At the r²SCAN+rVV10 level, the band of the skeletal bend at Hf bonded to three Cl and three O (mixed with the bend of OH bonded to three Hf; antisymmetric Hf-O stretch of O bonded to three Hf; one mode per cell) at the reacting site after the step O-H* + HfCl4 → O-HfCl3* + HCl on HfO₂(001) (monoclinic, hydroxylated, 7.6 bridging OH/nm²) (1.1 nm² supercell) (remark: the product may have lower forms; less sure, as it couples to atoms that were held) shows a share of the named motion in the band of 24 %.
At the r²SCAN+rVV10 level, the band of the bend of CH bonded to two C (mixed with the C-C stretch of CH bonded to two C; bend of OH bonded to two Al and Hf; the 2nd highest in wavenumber of 7 such; one mode per cell) at the reacting site after the step O-H* + Hf(MeCp)2Me(OMe) → O-Hf(MeCp)2(OMe)* + CH4 on hydroxylated α-Al₂O₃(0001) (15.3 bridging OH/nm²) (1.4 nm² supercell) (remark: the product may have lower forms) shows a share of the named motion in the band of 49 %.
According to r²SCAN+rVV10, the band of the rock of CH3 bonded to Si (the highest in wavenumber of 3 such; 2 modes per cell) at the reacting site after the step N-H* + SiMe2(NMe2)2 → N-SiMe2(NMe2)* + HNMe2 on β-Si3N4(0001) with 6.0 NH2 and 6.0 NH per nm² (1.5 nm² cell) (remark: the product may have lower forms) has a share of the named motion in the band of 59 %.
According to r²SCAN+rVV10, the band of the symmetric Si-Cl stretch of Cl bonded to Si (mixed with the motion of the slab's own bonds; skeletal bend at Si bonded to three Cl and O; one mode per cell) at the reacting site after the step O-H* + SiCl4 → O-SiCl3* + HCl on a-SiO₂ terminated by OH at an areal density of 4.1 nm⁻² (1.5 nm² supercell) (remark: one small patch, and a learned potential made the glass; the product may have lower forms; less sure, as it couples to atoms that were held) has a share of the named motion in the band of 60 %.
According to r²SCAN+rVV10, the band of the twist of NH2 bonded to Al and Hf (mixed with the bend of NH bonded to three Al; wag of NH2 bonded to Al and Hf; one mode per cell) at the reacting site after the step N-H* + HfCl4 → N-HfCl3* + HCl on AlN(10-10) surface with each top-layer Al capped by one NH₂ and each top-layer N by one H (0.9 nm² supercell) (remark: noisy force constants; the product may have lower forms) has a share of the named motion in the band of 38 %.
According to r²SCAN+rVV10, the band of the rock of BH2 bonded to two Si (one mode per cell) at the reacting site after the step BH3(g) + H* → BH2* + H2(g) (at a surface Si atom) on hydrogen-terminated Si(001) 2×1 surface (2.4 nm² supercell) (remark: the product may have lower forms) has a share of the named motion in the band of 77 %.
According to r²SCAN+rVV10, the band of the bend of OH bonded to Zn (mixed with the torsion of OH2 bonded to Zn; 4 modes per cell) on hydroxylated w-ZnO(10-10) with terminal OH, bridging OH and H₂O coverages of 3.0, 3.0 and 3.0 nm⁻² respectively (1.3 nm² supercell) has a share of the named motion in the band of 80 %.
At the r²SCAN+rVV10 level, the band of the rock of CH2 bonded to C and S (mixed with the rock of CH3 bonded to C; one mode per cell) at the reacting site after the step EtSH → SEt* + H* (EtSH dissociates at a bond to H) on pristine Mo(110) (1.1 nm² supercell) (remark: the product may have lower forms) shows a share of the named motion in the band of 66 %.
According to r²SCAN+rVV10, the band of the torsion of OH2 bonded to Ga (mixed with the torsion of OH bonded to Ga; the 3rd highest in wavenumber of 3 such; one mode per cell) on GaN(0001), with OH on three in four of the top Ga atoms and H2O on the rest (1.0 nm² cell) (remark: the slab has an unscreened polarization field) has a share of the named motion in the band of 62 %.
At the r²SCAN+rVV10 level, the band of the bend of OH bonded to Si (the highest in wavenumber of 3 such; 2 modes per cell) on amorphous Si₂N₂O with 1.7 NH₂/nm², 3.4 OH/nm² and 3.4 NH/nm² (1.2 nm² supercell) (remark: one small patch, and a learned potential made the glass) shows a share of the named motion in the band of 67 %.
At the r²SCAN+rVV10 level, the band of the bend of H bonded to Ge and Si (the lower in wavenumber of 2 such; one mode per cell) at the reacting site after the step SiH3* → SiH* + H2(g) (at two bonded surface atoms (Ge-SiH3 and Ge-H)) on otherwise H-terminated Ge(110) (1.4 nm² supercell) (remark: the product may have lower forms) shows a share of the named motion in the band of 76 %.
According to r²SCAN+rVV10, the band of the rock of CH3 bonded to C (mixed with the C-C stretch of CH3 bonded to C; the lower in wavenumber of 2 such; one mode per cell) at the reacting site after the step EtSH → SEt* + H* (EtSH dissociates at a bond to H) on bare Ru(0001) (1.0 nm² cell) (remark: the product may have lower forms) has a share of the named motion in the band of 56 %.
At the r²SCAN+rVV10 level, the band of the skeletal bend at CH bonded to two C (mixed with the skeletal bend at C bonded to two C and N; the 3rd highest in wavenumber of 5 such; one mode per cell) at the reacting site after the step aniline → NHPh* + H* (aniline dissociates at a bond to H) on pristine Cu(111) (0.9 nm² supercell) (remark: the product may have lower forms) shows a share of the named motion in the band of 36 %.